First-principles data

KNiO2 (C2/m, no. 12), double counting: following, kelvin: 600 by PBEsol+DMFT at 600 K → share of the density of states projected onto magnetic ions at the poorer edge of that gap 49 %